| compound | system | method | remark | interatomic distance between bonded Si and O atoms [Å] | interatomic distance between bonded Si and C atoms [Å] |
|---|---|---|---|---|---|
| amorphous SiO2 with 2.1 OSiMe3 and 2.1 OH per nm² | surface Si atom (bonded to O and 3 C; 1.4 Å below the surface's top heavy atom; one of 3 alike) | r2SCAN+rVV10 | one small patch, and a learned potential made the glass; the surface is metastable, as it has a lower form | 1.67 | 1.86 |